DFT results

According to HSE06, NiSn (P63/mmc) has a mean density of states in a window of roughly ±0.4 eV centred on EF of 0.345 states/eV per atom. According to PBEsol, Fe-site vanadium (next to 4 Fe and 4 Ga) in D03 Fe3Ga (Fm-3m, no. 225) (1 in every 24 substituted) (remark: doubtful) has a mean density of states in a window of roughly ±0.4 eV centred on EF of 0.982 states/eV per atom, a spin polarization ratio near the Fermi energy of -22.24 %, a total magnetic moment per cell of 43.02 Bohr magnetons and a largest on-site spin moment of 2.384 Bohr magnetons.